Simulation summary

Al3Sc (scandium trialuminide) [#221], Hf_Al by DFT (r2SCAN) (remark: not checked against measurements) => relative formation energy of Hf (most stable site = 0) under extreme Al-rich conditions, at which a native defect forms at no energy cost 3.65 eV, relative formation energy of Hf (most stable site = 0) under extreme Sc-rich conditions, at which a native defect forms at no energy cost 0.19 eV, ΔEf relative to the most stable Hf site (midpoint chemical potentials) 1.92 eV